Calculated properties

PBEsol+D3 predicts that a Zn_Ca center in LiCa3SbO6 (R-3c, no. 167) (1 in 12) has a computed width of the largest electronic gap close to E_F of 3.205 eV and a computed HOMO-LUMO gap of 3.205 eV.
DD-RSH-CAM predicts that a Zn_Nb center in fergusonite LaNbO4 (1 in 4) has a computed HOMO-LUMO gap of 1.175 eV, a total spin magnetic moment of the cell of 3 μB and a highest spin moment of any atom of 0.915 μB.
r2SCAN meta-GGA predicts that Pt substituting for Rh in Rh2In9 (P21/c) (1 in 8) has a cell parameter a of 7.014 Å, a unit cell dimension b of 7.060 Å, a lattice parameter c of 9.773 Å, a ⟨d⟩ from the doped site to its 9 NNs of 2.844 Å and a per-atom volume change ΔV/V_0 of 0.246 %.
r2SCAN meta-GGA gives intermetallic Fe5Al6 (Immm, no. 71) a net magnetization of 0.67 Bohr magnetons per atom.
DFT-LDA predicts that a Te_Se center in TaMoS3Se (R3m, no. 160) (1 in 4) (remark: doubtful: it includes the strain energy of another functional's geometry) has a substitution energy of 0.68 eV.
DFT (PBEsol) predicts that the (100) facet of intermetallic Ti2ZnAl3 (Cmmm, no. 65) (5.8 Å film) has a computed band-gap energy of 0.00 eV.
DFT (PBEsol) gives intermetallic La8AgCu2 (C2/m, no. 12) (remark: without LO-TO splitting) an ω_max(Γ) of 143 cm-1.
r2SCAN meta-GGA gives a 2D form of In2GaTeSe2 a cell parameter a of 4.050 Å, a unit cell dimension b of 21.05 Å and a separation of the outermost nuclei along the surface normal of 5.470 Å.